DFT results

## Sc2ReOs3 (space group P63/mmc)
PBEsol results
volume per atom: 16.4 Å³ per atom

## NaSbO2 (space group C2/c)
r2SCAN results
volume per atom: 15.5 Å³ per atom

## Zn2Be3Rh (space group R3m), ISPIN = 1
r2SCAN results
volume per atom: 10.5 Å³ per atom

## AuLuCs2I6 (space group Fm-3m)
r2SCAN+rVV10 results
volume per atom: 41.7 Å³ per atom

## SrLiN (space group P4_2/mmc)
r2SCAN+rVV10 results
volume per atom: 17.8 Å³ per atom

## PbCa3Se4 (space group I4/mmm)
r2SCAN+rVV10 results
volume per atom: 26.7 Å³ per atom

## TiNaRbSe3 (space group C2/c)
r2SCAN+rVV10 results
volume per atom: 28.2 Å³ per atom

## Bi3OTe2 (space group P-3m1)
r2SCAN+rVV10 results
volume per atom: 29.2 Å³ per atom